Calculated properties

When the etch step (*O)3Si(OCH3) + HCl(g) → (*O)3SiCl + CH3OH(g) (HCl replacing OCH3) on α-cristobalite SiO2(101) with 4.9 OCH3 per nm² (1.63 nm² cell) is calculated with HSE06-D3(BJ)//r2SCAN+rVV10 with a ωB97M-V cluster correction (remark: not checked against measurements), the reactant adsorption energy (negative if bound) is -0.28 eV, the reaction energy from separated reactants to separated products is 0.31 eV, the reaction energy from separated reactants to adsorbed products is -0.03 eV and the desorption energy E_des of the volatile product is 0.34 eV.